Computed values

A Ga atom (with a share of the trapped electrons; neighbours O at 1.83, 1.86 and 1.87 Å; nearest metal In at 2.75 Å; 1.43 Å from the defect) at an O vacancy holding one H (charge -1; as H on metal; the missing O was bonded to 1 In, 1 Ga and 1 Zn; nearest metals Ga at 1.4 Å, In at 1.7 Å, Zn at 2.2 Å, Zn at 3.3 Å and In at 3.5 Å) in amorphous InGaZnO₄ was studied in HSE06 on r2SCAN geometries (remark: such values missed their lab check; a learned potential made the glass; metals trap two of the electrons, and in HSE06 such forms are almost never as stable as charge +1), where its NQCC C_Q for Ga-71 equals -12.5 MHz and its EFG tensor asymmetry equals 0.43.